DFT results

[Ca(C$_3$H$_2$O$_4$)(OH)(H$_2$O)$_5$]⁻ dissolved in water, capped trigonal prismatic, singlet, ligand bound by 1 carboxyl O; ligand, in any protonation state: malonate / ωB97M-V/SMD//B3LYP-D4 with no outer waters / IAO net charge q(Ca) 1.77 e / net IAO partial charge on the bound malonate -1.72 e / q$_{IAO}$(OH ligand) -0.73 e / IAO group charge averaged over the water ligands -0.06 e / max q$_{IAO}$(H) 0.418 e
[Ca(H$_2$SiO$_4$)(H$_2$O)$_6$] species in an aqueous medium, capped octahedral, singlet, ligand bound by 1 O, protonated at O ×2; ligand, in any protonation state: silicate / ωB97M-V/SMD//B3LYP-D4 with no outer waters / IAO net charge q(Ca) 1.77 e / H$_2$SiO$_4$ ligand charge (IAO) -1.63 e / IAO group charge averaged over the water ligands -0.02 e / max q$_{IAO}$(H) 0.428 e